Computed values

Formula, Symmetry, Theory, Bulk modulus K [GPa]
SrPbF6 (strontium hexafluoroplumbate(IV)), No. 225, PET-MAD-S 1.6 (machine-learned potential), 49
RbInO2, R-3m, DFT (PBEsol), 95
Sr2ScNbO6, Fm-3m, DFT (PBEsol), 164
LaAg2Ga2, I4/mmm, HSE12s, 76
BeCdHg2Te4, No. 82, DFT (PBEsol), 46
EuGe2-type calcium disilicide, -, r2SCAN meta-GGA, 65
Mg3TaPd4, P4/mmm, PET-OMat-S (machine-learned potential), 107
MgCu2ZnGa2, No. 164, PET-MAD-S 1.6 (machine-learned potential), 77
LuAlTa2O8, No. 44, PET-OMat-S (machine-learned potential), 197
Hf2ZrInC, P4/mmm, DFT (PBEsol), 151
Cu4Sb, No. 87, DFT (PBEsol), 130
ordered Ca0.8Sr0.2O, No. 87, rigid-ion Morse (force field), 108
HfGa7, Fm-3m, DFT (PBEsol), 82
LaLuY2O6, No. 6, DFT (PBEsol), 141
Cu2GaBSe4, No. 82, r2SCAN meta-GGA, 81
In2PbICl5, No. 1, r2SCAN meta-GGA, 11